Calculated properties

Formula; System; Theory; Remark; O 1s XPS binding energy shift (initial-state approximation) referenced to the mean of all O sites in the defect-free film [eV]; Initial-state O 1s core-level binding energy shift relative to the same atom in the defect-free structure [eV]
non-crystalline InGaZnO4; "O atom (bonded to 3 In and 1 Zn; 3.36 Å from the defect) at interstitial H (charge +1; as a hydroxyl; nearest metals Ga at 2.4 Å, Ga at 2.6 Å, In at 2.7 Å, In at 2.8 Å and In at 2.8 Å)"; DFT (r2SCAN); "not checked against measurements; a learned potential made the glass; without the cell's charged background, about 0.2 eV higher per unit of positive charge; with the core hole its sign may differ"; 0.55; 0.36